* gaseous zirconium tetrachloride (ZrCl4), Zr atom (bonded to 4 Cl), isolated, in vacuum: r²SCAN on r²SCAN+rVV10 geometries ground-state Bader charge of Zr 2.33 e, final-state Bader charge of Zr, including the core-hole charge 2.26 e
* Ti-site-substituted SrTiO3 in the perovskite structure (1 Zr per 4 f.u.), film orientation: (001), biaxial strain: +1%, SG: P1, axes: pseudocubic, a ≤ b: DFT-PBEsol (remark: not checked against measurements; for one orientation of the dopants; the cell is polar, so this may be a frozen ferroelectric's response; omits the quantum motion that keeps real SrTiO3 non-polar; includes local shifts around the defects) P_ion (formal charges) 20.4 μC/cm²
* unsupported (-101) nanosheet comprising 7 cationic layers of m-ZrO2 (P21/c), adsorbate-free: r²SCAN+rVV10 (remark: the same calculation in HSE06 missed its lab check; the k-mesh can miss a band edge) ionization energy (IE) from the bulk VBM to the mean vacuum level of the two faces 6.69 eV
* the second intermediate in the aqueous cleavage of the Si-N bond of Si(NH2)2(OH)-NH2 (a cluster model of silicon nitride) by HF, 3 further explicit waters, etchant at 1 mol/L, associative path; at this point: adduct: B3LYP-D4/C-PCM internuclear distance of the scissile Si–N bond to the leaving group 1.985 Å, Si–F bond distance (new bond) 1.718 Å, entering group–reaction centre–leaving group bond angle 179 deg
* dissociative ionization of gas-phase MoSCl by electron impact to give MoCl⁺ + S + 2e⁻: B2GP-PLYP-D3(BJ)//ωB97X-D3(BJ) (remark: not checked against measurements) 0 K thermochemical threshold energy 12.53 eV
* 3C-SiC (F-43m), interstitial As, charge +1, 2 unpaired electrons, no free-carrier scattering, 1e20 defects/cm³: r²SCAN + T-matrix and Boltzmann transport (remark: this method missed its lab check on dopants that give free carriers; the defect's scattering is probably a little low; leaves out scattering by the defect's spin or reorientation) mean phonon scattering rate at 2 THz due solely to defect-induced IFC changes 0.97 ns⁻¹, mean phonon scattering rate at 3 THz due solely to defect-induced IFC changes 7.6 ns⁻¹, mean phonon scattering rate at 4 THz due solely to defect-induced IFC changes 66 ns⁻¹, mean phonon scattering rate at 6 THz due solely to defect-induced IFC changes 180 ns⁻¹, mean phonon scattering rate at 8 THz due solely to defect-induced IFC changes 190 ns⁻¹, mean phonon scattering rate at 12 THz due solely to defect-induced IFC changes 120 ns⁻¹
* ZnO, substitutional Pd on the Zn site, total magnetization (μB): 3 for q = +1, 2 for q = 0: DFT-HSE06 (remark: from an extrapolated curve; such barriers missed their lab check, and real ones can be far lower) classical activation energy for electron capture at charge +1, from the CC diagram 0.11 eV
* cyclo-CH(SiH)CHCHCHCH adsorption structure on NiSi(111) with Ni/Si surface termination: rev-vdW-DF2 total net Bader charge summed over the adsorbate atoms -1.65 e, work function change upon adsorption at one adsorbate per 1.16 nm² -0.51 eV, ω_max of the adsorbate (harmonic) 3002 cm⁻¹
* Si2N2O (Cmc21), substitutional B on the Si site, charge 0, spin 1/2, about C1 symmetry, nucleus: O with 1 B at 1.45 Å and 1 Si at 1.62 Å, 2.45 Å from the atom with the most spin: DFT-HSE06 p-projected spin magnetization within the atom's PAW sphere 0.037 electrons
* [Sn(C2H4O7P2)(H2O)2]²⁻ in aqueous solution, distorted seesaw, singlet, ligand bound by 2 phosphoryl O, protonated at alcohol O; ligand, in any protonation state: 1-hydroxyethane-1,1-diphosphonate: B3LYP-D4/C-PCM with no outer waters bond length from Sn to the ligand's phosphoryl O 2.135 Å, shortest Sn–Ow bond distance 2.478 Å, longest Sn–water bond distance 2.553 Å
* polar orthorhombic (Pca21) Hf0.5Zr0.5O2 with Sc on 6.25% of the cation sites and compensating vacancies on 1.56% of the O sites, (001) film at +1% biaxial strain, one quasi-random Hf15Zr15Sc2O63 cell, uniform polarization reversal with oxygen crossing the cation planes, through Pbcm: DFT-PBEsol (remark: the same calculation in r2SCAN+rVV10 missed its lab check; real films switch at far lower fields) theoretical intrinsic coercivity from the steepest slope of the polarization-reversal path, forward 16.9 MV/cm, backward intrinsic coercive field (maximum-slope estimate from the switching path) 16.6 MV/cm
* GaAs (F-43m), As PKA, PKA coordinated by 4 Ga, 144-atom supercell, 0 K, recoil direction [1 0.08 0.09], 55° from the direction to a bonded neighbor, impact parameter 1.5 Å with the Ga atom 4.5 Å ahead, single trajectory, PKA energy 14.3 eV: RPBE on r²SCAN geometries (remark: not checked against measurements) excess potential energy ΔE_pot over the pristine lattice at the trajectory's highest-energy snapshot 11.37 eV
* 2-atom W nucleus on H-terminated Si(110) (1 H per top Si), lowest energy found, reactions with the surface allowed: HSE06+D3(BJ)//r²SCAN+rVV10 (remark: the same calculation in r2SCAN+rVV10 missed its lab check; it reacts with the surface, and a lower structure may well be missing) −E_form per atom of the adsorbed cluster, relative to isolated adatoms (positive = stable) 0.31 eV, per-atom atomisation energy of the adsorbed cluster into gas-phase atoms, leaving the clean slab 5.08 eV
* the reaction cyclo[C(CHC)CCCHCH]* → CCHCHC(C)CHC* on Ru(0001): rev-vdW-DF2 (remark: this method missed its lab check) activation barrier relative to the adsorbed reactant 0.46 eV
* ZnInGaO4 (R3m), substitutional Sc on the Ga site, ordered model, q = 0, defect density 1e20 cm⁻³, orientational average: HSE06 (partly with r²SCAN force constants) + T-matrix and Boltzmann transport (remark: the same calculation in r2SCAN missed its lab check; the real, disordered material conducts heat much less well) κ_lat at room temperature with the defects modeled as pure mass disorder 25.2 W m-1 K-1, lattice thermal conductivity κL at room temperature including only the force-constant perturbation of the defect 24.9 W m-1 K-1
* amorphous SiO2 surface with 4.1 OH nm⁻², etch step (*O)3Si(OH) + H2O(g) → (*O)2Si(OH)2 + *OH (H2O breaking the Si-O back bond), initial Si site coordination: 4 O at 1.59/1.61/1.64/1.65 Å, A_cell = 1.45 nm²: HSE06-D3(BJ)//r²SCAN+rVV10 (remark: r2SCAN+rVV10 missed its lab check on barriers; a higher saddle may lie on the way; one patch of a glass that a learned potential made; one site of one small amorphous model; the surface is metastable, as it has a lower form) ΔE‡ relative to the adsorbed state 1.71 eV, relative energy of the transition state, with the separated reactants as zero 0.97 eV, reverse activation energy 2.10 eV
* F on O's site in amorphous In-Ga-Zn oxide (In:Ga:Zn = 3:2:1), at an O site originally bonded to Ga at 1.85 Å, Ga at 1.97 Å, In at 2.25 Å, In at 2.63 Å: HISS (remark: a learned potential made the glass; not checked against measurements; one site in one model) (+/-) CTL below the CBM -0.38 eV
* bare Mo(110) versus 4H-SiC(0001), with one OH on each top Si atom, initial uptake of MoO2Cl2 with no inhibitor, under 10 Pa of precursor: transition-state theory on rev-vdW-DF2//r²SCAN+rVV10 (no better than guessing on published processes) (remark: this method missed its lab check on sticking probabilities; first steps on ideal surfaces, not a film's selectivity; this approach missed its lab check on selectivity; uptake on Mo(110) may be too high; uptake on hydroxylated SiC is rough) base-10 logarithm of the Mo(110)-to-hydroxylated-SiC uptake rate ratio at 250 °C 9.8, base-10 logarithm of the Mo(110)-to-hydroxylated-SiC uptake rate ratio at 400 °C 9.0, base-10 logarithm of the Mo(110)-to-hydroxylated-SiC uptake rate ratio at 550 °C 8.4
* gas-phase dissociative ionization e⁻ + AlMe2(iBu) → AlMe(iBu)⁺ + CH3 + 2 e⁻: r²SCAN-D4//ωB97X-D3(BJ) (remark: not checked against measurements) 0 K thermochemical threshold energy 9.11 eV
* hexagonal La2O3 (P-3m1), substitutional S on the O site, Wyckoff 1a site, coordinated by 6 La and 6 O, mean neighbour distance 2.94 Å: DFT-r2SCAN (remark: this charge state isn't settled) minimum S–O interatomic distance in charge state +2 1.71 Å, distance of the S atom from the lattice site, charge +2 0.05 Å
* MgAg2Cd (Fm-3m): TASK (remark: not checked against measurements) combined area of the spin-up and spin-down Fermi surfaces 32.2 Å⁻², average carrier speed at the Fermi level 15.5 ×10⁵ m/s, N(EF) 0.240 states/(eV atom)
* β-Mo2N(001) slab with a layer of O adatoms on its Mo/N-terminated surface, surface cell area 1.08 nm²: r²SCAN+rVV10//rev-vdW-DF2 (remark: not checked against measurements) average formation energy per adsorbate with respect to O2 gas, 0.9 adsorbates/nm² -3.39 eV, average formation energy per adsorbate with respect to O2 gas, 3.7 adsorbates/nm² -3.29 eV, average formation energy per adsorbate with respect to O2 gas, 5.6 adsorbates/nm² -3.31 eV, average formation energy per adsorbate with respect to O2 gas, 7.4 adsorbates/nm² -3.20 eV, average formation energy per adsorbate with respect to O2 gas, 9.3 adsorbates/nm² -3.17 eV, average formation energy per adsorbate with respect to O2 gas, 11.1 adsorbates/nm² -3.08 eV
* Ge+Ti co-substituted ZrO2 with the tetragonal P42/nmc structure (cation-site fractions: 3.12% Ge, 3.12% Ti), stress-free, Zr30GeTiO64 SQS supercell, one configuration: DFT (LDA) (remark: not checked against measurements) shortest pseudocubic lattice parameter 5.020 Å, intermediate-length cell edge in the pseudocubic setting 5.033 Å, longest pseudocubic lattice parameter 5.097 Å
* Cu (Fm-3m), solute Mo on the (111) surface, unreconstructed, with the B step (close-packed, with a triangular microfacet), on the vicinal (332) surface with terraces 11.7 Å wide, one Mo per 7.6 Å of step, with Mo as an adatom on the terrace: DFT-PBEsol height relative to the unrelaxed terrace 1.90 Å, minimum Mo-Cu distance 2.44 Å